formula; system; functional; remark; highest occupied energy level in the top half of the slab with respect to vacuum [eV]; LUMO energy of the top half of the slab with respect to the vacuum level [eV]
GaN(10-10) whose top Ga and N atoms carry one OH and one H respectively, after adsorbing 4.1 HCl per nm²; in-plane supercell area: 0.99 nm2; HSE06//r2SCAN+rVV10; a rebuilt layer, which a real surface needn't reach; -8.47; -4.58
clean AlN(10-10) surface after uptake of 8.6 F atoms/nm²; in-plane supercell area: 0.93 nm2; HSE06//r2SCAN+rVV10; a rebuilt layer, which a real surface needn't reach; -10.07; -4.00
initially clean amorphous Al2O3 with 5.4 O atoms per nm² each replaced by 2 F; in-plane supercell area: 1.11 nm2; r2SCAN+rVV10; "a rebuilt layer, which a real surface needn't reach; one patch of a glass that a learned potential made; the slab may be too thin"; -9.06; -3.46
Si(111), with one F on each top Si atom, after adsorbing 3.5 F per nm²; 1.15 nm² cell; r2SCAN+rVV10; "a rebuilt layer, which a real surface needn't reach; this method missed its lab check on level shifts"; -6.59; -5.27
initially bare hexagonal La2O3(0001), after adsorbing 3.3 HBr per nm²; 1.20 nm² cell; HSE06//r2SCAN+rVV10; a rebuilt layer, which a real surface needn't reach; -7.00; -2.00
a rearranged form of fluorinated β-Ga2O3(010), with terminal F and bridging F; 1.37 nm² cell; r2SCAN+rVV10; -; -9.01; -5.66
S-covered 4H-SiC(11-20) (bare starting surface, 7.5 S nm⁻²); in-plane supercell area: 1.07 nm2; r2SCAN+rVV10; this method missed its lab check on level shifts; -5.77; -3.83
HBr-treated MoO3(010) (alpha phase, bare before treatment, 5.4 molecules adsorbed per nm²); in-plane supercell area: 1.29 nm2; r2SCAN+rVV10; "a rebuilt layer, which a real surface needn't reach; the slab may be too thin"; -7.73; -6.32
α-quartz SiO2(0001) slab with 9.7 F nm⁻² on the surface; in-plane supercell area: 1.44 nm2; r2SCAN+rVV10; -; -9.57; -2.05
bare SrO-terminated tetragonal SrTiO3(001) after adsorption of 9.9 HCl per nm²; in-plane supercell area: 1.21 nm2; r2SCAN+rVV10; a rebuilt layer, which a real surface needn't reach; -8.21; -5.33
rutile-type GeO2(110) slab with 0.9 HF per nm² adsorbed on its originally bare surface; in-plane supercell area: 1.07 nm2; r2SCAN+rVV10; sensitive to the slab's thickness; -8.22; -5.84
initially bare (110) surface of rutile SnO2 after exchanging 7.0 oxygen atoms per square nanometer for 2 bromine atoms apiece; in-plane supercell area: 1.29 nm2; HSE06//r2SCAN+rVV10; "a rebuilt layer, which a real surface needn't reach; sensitive to the slab's thickness"; -7.78; -5.42